Computed values

Calculations on the gas-phase dissociative ionization e⁻ + Ge(O)Me → GeMe⁺ + O + 2 e⁻ with r2SCAN-D4//ωB97X-D3(BJ) (remark: not checked against measurements) yield a thermochemical threshold energy at 0 K of 12.00 eV.

With r²SCAN, we obtain for the C11b MoSi2 (-1 1 -10)/(1 0 1) 56° asymmetric grain boundary a radius of the largest interstitial hole, to the nearest nucleus of 2.28 Å.

Calculations on gaseous SeHI⁺ (doublet, cation of: hydridoiodoselenium) with ωB97X-D3(BJ) yield a Se-H distance of 1.475 Å, a Se-I distance of 2.387 Å and a H-Se-I angle of 96 degrees.

With B3LYP-D4/C-PCM, we obtain for the second transition state in the aqueous cleavage of the Hf-O bond of Hf(OH)3-OSi(OH)3 (a cluster model of a silicate of Hf) by HF2⁻ (3 further explicit waters, etchant at 1 mol/L, a path on which the metal first binds the new group; at this point: Hf-F forms) a Hf-O distance (bond to the leaving group) of 2.015 Å, a magnitude of the imaginary frequency of 104 cm-1, a Hf-F distance (forming bond) of 3.050 Å and an angle between the forming bond and the bond to the leaving group of 75 degrees.

Calculations on interstitial C at the coincidence interface of tetragonal MoSi2(110) with N-terminated TiN(111) (one solute atom per 0.71 nm², matched at 4:9 surface cells, rotated by 0.1°, TiN strained by 0.9% and 0.6%) with GGA-PBEsol (remark: the same calculation in r2SCAN missed its lab check; an idealized interface, with no sites tried inside the TiN; the fracture surfaces are metastable) yield a Rice-Wang change in the work of separation per solute atom (negative if embrittling) (solute on the MoSi2 fracture surface) of -1.24 eV.

With r²SCAN, we obtain for C (space group Fd-3m, cubic) (under equibiaxial tensile strain in the (111) plane, relaxed along the normal) a distance between the C-C neighbours that the load stretches most (at 22% biaxial strain) of 1.851 Å, a distance between the C-C neighbours that the load stretches most (at 24% biaxial strain) of 1.880 Å and a distance between the C-C neighbours that the load stretches most (at 26% biaxial strain) of 1.909 Å.

With RPBE on rescaled PBEsol geometries, we obtain for adsorbed S* on the (111) facet of Pt (space group Fm-3m, cubic) (unreconstructed (557) slab with close-packed, square-faceted steps and 13.6 Å terraces, 1 S per 8.3 Å of step length, occupying a 3-fold fcc hollow at the step with 1 step-edge and 2 terrace Pt neighbors) (remark: not checked against measurements) an energy relative to its best terrace site of -0.04 eV.

With ωB97M-V//ωB97X-D3(BJ), we obtain for the gas-phase insertion Ga(CH3)3 + SiF2 → Ga(SiF2CH3)(CH3)2 a reaction enthalpy at 298 K of -144.6 kJ/mol, a Gibbs energy of reaction at 100 °C and 1 bar of -92.1 kJ/mol, a Gibbs energy of reaction at 200 °C and 1 bar of -77.5 kJ/mol, a Gibbs energy of reaction at 300 °C and 1 bar of -63.1 kJ/mol and a Gibbs energy of reaction at 400 °C and 1 bar of -48.9 kJ/mol.

With optB88-vdW//rev-vdW-DF2, we obtain for the surface step ScI3* + H* → ScI2* + HI* on the Al/Sc-terminated (111) face of Al3Sc (remark: this method puts whole depositions too far uphill) a reaction energy (each species adsorbed separately) of 2.53 eV.

Calculations on a Zn atom (bonded to 4 O at 1.89 to 2.00 Å) in amorphous multicomponent oxide with In, Ga and Zn cations in a mole ratio of 5:1:3 (sample 1, generated by quenching, no defect introduced) with HSE06 on r2SCAN geometries (remark: such values missed their lab check; a learned potential made the glass) yield a quadrupole coupling C_Q of ⁶⁷Zn of 21.6 MHz.

With transition-state theory on HSE06-D3(BJ)//r2SCAN+rVV10 with a CCSD(T) cluster correction, we obtain for the reaction O-H* + BMe3 → O-BMe2* + CH4 (first ligand exchange) on (101) surface of α-cristobalite SiO2 with 4.9 Q³ silanols per nm² (1.63 nm² supercell) (remark: r2SCAN+rVV10 missed its lab check on barriers) a log10 of the rate constant of crossing the barrier in s⁻¹ (from the adsorbed state, 300 °C) of 2.2 and a log10 of the rate constant of crossing the barrier in s⁻¹ (from the adsorbed state, 400 °C) of 3.5.

With DD-RSH-CAM, we obtain for the Cu interstitial (Cu_i) in diamond-cubic Ge (space group Fd-3m, cubic) a distance from the Cu atom to its nearest neighbour, Ge (charge +1) of 2.45 Å.

Calculations on CCCCC adsorbed on Ru/Si-terminated CsCl-type RuSi(110) with rev-vdW-DF2 yield a shortest bond from adsorbate C to surface Si of 1.81 Å, a shortest bond from adsorbate C to surface Ru of 2.14 Å and a longest C-C bond length within the adsorbate of 1.33 Å.

Calculations on the reaction Mo((CH3)3CN)2* → Mo(CH3C(CH2)(CH3)N)((CH3)3CN)* + H* on Mo/N-terminated β-Mo2N(001) with r2SCAN+rVV10//rev-vdW-DF2 (remark: this method puts whole depositions too far uphill; the program warned about an electronic state) yield a reaction energy (each species adsorbed separately) of 0.04 eV.

With r²SCAN, we obtain for dysprosium-doped tetragonal ZrO2 (space group P42/nmc) with Dy on 6.25% of its cation sites and compensating vacancies on 1.56% of its O sites (cell and ions relaxed to zero stress, single Zr30Dy2O63 SQS cell) (remark: the same calculation in r2SCAN+rVV10 missed its lab check) an energy relative to the polar Pca21 phase of 3.6 meV per formula unit.

Calculations on the reaction Al(CH3CH(CH2)CH3)(EtCp)* → Al(EtCp)* + CH3CH(CH2)CH3* on Al/Ni-terminated NiAl(110) with optB88-vdW//rev-vdW-DF2 (remark: this method puts whole depositions too far uphill) yield a reaction energy (each species adsorbed separately) of 0.02 eV.

With r²SCAN, we obtain for an In atom (neighbours O at 2.14, 2.15, 2.16, 2.17, 2.23 and 2.35 Å; nearest metal In at 2.96 Å; 5.13 Å from the defect) at an O vacancy (charge +1; the missing O was bonded to 1 In, 1 Ga and 2 Zn; nearest metals Ga at 1.9 Å, Zn at 2.2 Å, Zn at 2.3 Å, In at 2.5 Å and Zn at 3.3 Å) in am-InGaZnO4 (remark: a learned potential made the glass; it may ionize in a larger cell; this form is never the stable one in HSE06) a net s spin on the atom (in its PAW sphere) of 0.005 electrons, a net p spin on the atom (in its PAW sphere) of 0.002 electrons and a net d spin on the atom (in its PAW sphere) of 0.001 electrons.

With RPBE on rescaled rev-vdW-DF2 geometries, we obtain for inward diffusion of H at the Mo(110) surface (1.8 H atoms/nm², from its most stable site on the surface to that up to 2.15 Å deep) an overall barrier (without zero-point energy) of 1.44 eV.

Calculations on parallel-stacked bilayer InSe in the AbbA BccB configuration (P⊥ = 1 GPa, sites bottom → top, anions uppercase) with rev-vdW-DF2 with spin-orbit coupling (remark: not checked against measurements) yield a mean electrostatic potential at the upper layer's atoms minus the lower's of -13.1 mV.

With rev-vdW-DF2//r2SCAN+rVV10, we obtain for the etch reaction MnCl2(s) + TMEDA(g) → MnCl2(TMEDA)(g) (TMEDA = tetramethylethylenediamine) of MnCl2 in its bulk form (space group R-3m) (remark: only r2SCAN+rVV10 has a lab check's verdict) an overall reaction energy per atom removed of 0.04 eV.

With DLPNO-CCSD(T)/CBS//B3LYP-D4 plus ωB97M-V/SMD solvation, we obtain for the aqueous reaction H2O + [In(OH)3(NH2)]⁻ → NH3 + [In(OH)4]⁻ (undissociated molecules at 1 mol/L in pure water, no explicit solvent) (remark: checked against only a few measurements) a Gibbs energy of reaction at 25 °C of -46.1 kJ/mol.

With r2SCAN with HSE06 band edges, we obtain for the Cr interstitial (Cr_i) in cuprite (Cu2O) (remark: a lower state may be missing; the guest may have taken a host atom's site; a further charge may be stable) a highest stable charge of 2 e.

Calculations on a Zn atom (neighbours O at 1.91, 1.92 and 1.97 Å; nearest metal Ga at 2.76 Å; 1.77 Å from the defect) at an O vacancy (charge +1; the missing O was bonded to 2 Ga and 1 Zn; nearest metals Ga at 1.6 Å, Zn at 1.8 Å, Ga at 2.1 Å, Zn at 3.4 Å and Zn at 3.4 Å) in a-GaZnO (Ga:Zn = 1:5) with LAK on r2SCAN geometries (remark: not checked against measurements; a learned potential made the glass; the isotropic part lacks core polarization; this form is never the stable one in HSE06) yield an isotropic ⁶⁷Zn hyperfine coupling of 43.1 MHz, a principal ⁶⁷Zn hyperfine value (smallest in size) of 29.1 MHz, a principal ⁶⁷Zn hyperfine value (middle in size) of 36.6 MHz and a principal ⁶⁷Zn hyperfine value (largest in size) of 63.5 MHz.

With scalar-relativistic Hartree-Fock, we obtain for a neutral Nb atom interacting with a neutral Ir atom in vacuum (collision: head-on, energy: CM frame, electronic state: lowest found) (remark: not checked against measurements) a distance of closest approach (at 300 eV) of 0.951 Å, a distance of closest approach (at 1000 eV) of 0.720 Å and a distance of closest approach (at 3000 eV) of 0.527 Å.

Calculations on H adsorbed on free-standing single-layer 2H-WTe2 with r2SCAN+rVV10 (remark: the same atoms are lower as another defect; such values missed their lab check) yield a transition level above valence band (+1/0) of 0.71 eV, a transition level below conduction band (+1/0) of 0.47 eV, a transition level relative to the vacuum level (+1/0) of -4.17 eV, a transition level above valence band (0/-1) of 1.15 eV, a transition level below conduction band (0/-1) of 0.02 eV and a transition level relative to the vacuum level (0/-1) of -3.72 eV.

Calculations on the hop of a host Si atom into an adjacent Si vacancy in HfSi2 (space group Cmcm, orthorhombic) (diffusion step of 3.4 Å between Si sites, from 4c (closest atom Si, 2.58 Å away) to 4c (closest atom Si, 2.39 Å away), displacement 0, -0.2, -0.5 in lattice coordinates) with RPBE (remark: not checked against measurements) yield an energy barrier of 1.71 eV and an energy barrier of the reverse jump of 1.08 eV.

Calculations on the elementary step COH* → OH* + C* on CoSi(100) with mixed Co/Si termination with r2SCAN+rVV10//rev-vdW-DF2 (remark: the same calculation in rev-vdW-DF2 missed its lab check; the slab's lower magnetic state isn't used) yield an activation barrier from the adsorbed reactant of 1.01 eV.

With scalar-relativistic LDA, we obtain for a neutral Be atom interacting with a neutral Mg atom in vacuum (lowest state found, E(AB) − E(A) − E(B)) (remark: not checked against measurements) an interaction energy (1.2 Å apart) of 11.54 eV, an interaction energy (1.3 Å apart) of 9.000 eV, an interaction energy (1.4 Å apart) of 7.046 eV, an interaction energy (1.5 Å apart) of 5.528 eV, an interaction energy (1.6 Å apart) of 4.112 eV and an interaction energy (1.8 Å apart) of 2.232 eV.

With HSE, we obtain for polar orthorhombic (Pca21) HfO2 with Dy on 12.5% of the cation sites and compensating vacancies on 3.12% of the O sites (stress-free, one quasi-random Hf28Dy4O62 cell) (remark: not checked against measurements) a Hill bulk modulus of 201 GPa and a Hill shear modulus of 93 GPa.

With r2SCAN+rVV10, we obtain for the reaction 1/2 O2(g) → O(surface) on initially bare Ru(10-10), after adsorbing 6.5 O per nm² (0.92 nm² cell) (remark: this method missed its lab check; r2SCAN+rVV10's magnetism here may be an artefact) a mean reaction energy (from zero up to this coverage) of -2.86 eV and a mean reaction energy (from 4.4 per nm² up to this coverage) of -2.63 eV.

Calculations on germanium (space group Fd-3m) with a substitutional tin concentration of 1.4×10²¹ atoms/cm³ (3.12 at.%) (periodically doped with neutral impurities, r2SCAN cell parameters from before doping, excluding SOC, CB edge read at the L point) with LAK on r2SCAN geometries (remark: not checked against measurements) yield a band velocity relative to the undoped band's (corrected for the array's band folding, conduction band, at the level that one electron per dopant would reach) of 1, a spectral weight kept by the unfolded band (conduction band, at the level that one electron per dopant would reach) of 97 %, a share of the band on Sn (conduction band, at the level that one electron per dopant would reach) of 2.9 % and a share of the band on the replaced atom before doping (conduction band, at the level that one electron per dopant would reach) of 3.1 %.

With r2SCAN-D4//PBE0-D3(BJ), we obtain for the gas-phase reaction B(OEt)3 → BH(OEt)2 + MeCHO (remark: not checked against measurements) a reaction enthalpy at 298 K of 187.9 kJ/mol.